Task: estimate the r2SCAN+rVV10 result for KNaO in P4/nmm, #129.
Answer: mass per unit volume 2.72 g/cc, energy above the lowest-energy combination of other phases -5 meV per atom and atomisation energy per atom 2.94 eV atom⁻¹

Experimentally, GeS (amorphous) has a density of 3.31 g/cm³ (red-brown form, specific gravity).
Q: What does r2SCAN+D4 give for GeS in C2/m?
A: The mass per unit volume is 3.64 g/cc.

Task: estimate the PBEsol result for Sc2InN in P63/mmc.
Answer: mass per unit volume 5.43 g/cc and D(E_F) 0.57 per eV per atom

Q: What does r²SCAN give for Pt3Sb in I4/mmm, #139?
A: The mass per unit volume is 17.46 g/cc, the energy above the lowest-energy combination of other phases is 79 meV per atom, the atomisation energy per atom is 5.08 eV atom⁻¹ and the D(E_F) is 0.13 per eV per atom.